At the DFT-PBEsol level, MgZnO2 (#166) (uniaxial [1-100] strain of +0.8%) shows a B_0 of 170 GPa.